Calculated properties

## Sr₄Al₆WO₁₆ [I4̄3m]
a fit to the RPA's screening (on r2SCAN's bands) results
range-separation parameter μ: 1.32 Å⁻¹

## MgNbFe₄ [F4̄3m]
r2SCAN results
cell volume per atom: 14 Å³/atom

## LaRuSi [P4/nmm]
r2SCAN+rVV10 results
theoretical density: 6.98 g/cm^3
decomposition energy ΔEd (compound minus competing phases): -29 meV per atom
cohesion energy: 6.08 eV per atom
DOS at the Fermi level: 0.73 per eV per atom

## Na₂SiS₃ [Cmc2₁]
r2SCAN results
cell volume per atom: 24 Å³/atom

## Ti3Nb2C4 [C2/m]
r2SCAN results
bulk modulus K: 223 GPa

## K₃V₃O₈ [P3̄m1]
r2SCAN+U results
net magnetic moment μ: 0.0 μ_B/atom

## Sc4SbTe3 [I4/mmm]
r2SCAN+rVV10, harmonic results
r2SCAN+vdW rms vibrational amplitude of Te per Cartesian direction at 298 K: 0.0937 Å

## Mo₂S₃ [P2₁/m]
r2SCAN results
ratio of the second-largest to the largest principal plasma energy: 0.29
solar-weighted absorptance of a planar surface: 58 %
luminous transmittance in daylight (200 nm film): 0.00 %
negative of the ratio of the real to the imaginary part of the permittivity at 555 nm: 0.00
R(555 nm): 40 %
absolute reflectance anisotropy between polarizations at 555 nm: 8 points

## Fe₅Ir₃ [Cmmm]
phonons alone in PBEsol, with the spins held in order, at 300 K results
electron mean free path due to electron-phonon scattering at room temperature: 5.1 nm
ρph(300 K): 24.98 uOhm cm

## chalcopyrite CdGeP2 [I-42d]
strained cells' stresses (r2SCAN) results
longitudinal elastic stiffness given to AMSET: 125 GPa

## Sc₂TeO₆ [P4₂/mnm]
r2SCAN results
cell volume per atom: 12 Å³/atom

## InS [P6₃/mmc]
AMSET without the carriers' screening of phonons (r2SCAN's bands fitted to HSE06's, with spin-orbit coupling) results
AMSET-calculated hole mobility μh at 600 K: 25 cm² V⁻¹ s⁻¹
AMSET-calculated p-type power factor maximized over carrier concentration at 600 K: 6.9 μW/(cm K²)
thermoelectric power from AMSET for 10¹⁹ holes/cm³ at 600 K: 352 uV/K
ZT_max (p-type, T = 600 K, κph assumed): 0.34
hole drift mobility along the second-best axis at T = 600 K from AMSET: 7 cm² V⁻¹ s⁻¹
polar optical phonon scattering rate of holes in the pure crystal at 600 K: 139.0 per ps

## Fe2Al9 [P21/c]
r2SCAN results
formation energy from the elements: -0.1 eV per atom

## K2CuP [Cmcm]
DD-r2SCANH with spin-orbit coupling results
offset of the lowest direct gap above the band gap computed with DD-r²SCANH: 0.10 eV

## HgGaSbTe [R3m], (011̄5) surface
r2SCAN+rVV10 results
surface energy σ: 0.5 J m⁻²

## ScPdZn [Cmcm]
r2SCAN results
theoretical density: 7.04 g/cm^3
decomposition energy ΔEd (compound minus competing phases): -42 meV per atom
cohesion energy: 3.94 eV per atom
DOS at the Fermi level: 0.53 per eV per atom